Computed values

Compound, Space group, Theory, Result
Mg2Ni3O8, P63mc, r2SCAN+U, main component Vzz of the EFG tensor at Ni 7.12 ×10²¹ V/m²; EFG asymmetry (Ni) 0.22; modulus of the nickel nuclear quadrupole coupling e²Qq/h 27.9 MHz; maximum nickel nuclear quadrupole resonance (NQR) frequency 14.1 MHz
Ga2NSc6, "Fm-3m, cubic", DFT-r2SCAN, net magnetization 0.12 μB per atom
NiZn7, "Fm-3m, cubic", DFT-r2SCAN, reflectivity for light of wavelength 450 nm 63 %; reflectivity for light of wavelength 550 nm 64 %; reflectivity for light of wavelength 633 nm 72 %; reflectivity for light of wavelength 650 nm 73 %
AuPd9Zn2, "P4/mmm, tetragonal", DFT-r2SCAN, nearest-neighbour bond length d(Pd–Zn) 2.71 Å; nearest-neighbour Pd–Pd distance 2.72 Å; nearest-neighbour bond length d(Pd–Au) 2.78 Å